Computed values

Within BEEF-vdW, BaGa intermetallic (space group No. 166) (+3% uniaxial deformation along [11-20]) is found to have an energy relative to the unstrained structure of 3.610 meV per atom and a σ (uniaxial, tension positive) of 0.908 GPa. Within PBEsol, scandium aluminum gallium oxide (Sc4Al3GaO12) (space group No. 2) is found to have an εs of 20.3. Within AM05, NaLuRuH6 (space group F-43m) (remark: without LO-TO splitting) is found to have a top zone-centre optical mode of 1860 cm-1. HfTiMoPd intermetallic (space group No. 99) was studied in r²SCAN, where its volume per atom equals 16.9 Å3/atom. Within MACE-MPA-0 (machine-learned potential), Ti2V3Ni intermetallic (space group No. 166) is found to have a volume per atom of 14.3 Å3/atom. Within SevenNet-0 (machine-learned potential), Al3N2P (space group P3m1) is found to have an arithmetic mean of the Voigt and Reuss shear moduli of 53.36 GPa, an aggregate Young's modulus Y (VRH) of 141.3 GPa, a single-crystal elastic constant C11 of 180.1 GPa, a single-crystal elastic constant C12 of 78.59 GPa, a single-crystal elastic constant C13 of 108.4 GPa and a single-crystal elastic constant C33 of 320.1 GPa. Within r²SCAN, magnesium zinc telluride (Mg3Zn2Te5) (space group No. 119) is found to have a density ρ of 4.413 g/cm^3, a mean nearest-neighbor separation of 2.719 Å, a lattice constant a of 4.460 Å, a lattice constant c of 31.84 Å and an average distance from the Mg site to its 4 nearest neighbors of 2.784 Å. magnesium zinc yttrium oxide (MgZnY4O8) (space group No. 216) was studied in PBEsol, where its mean clamped-ion dielectric constant equals 4.006, its directionally averaged long-wavelength refractive index equals 2.002 and its optical birefringence (extraordinary minus ordinary) equals 0.000.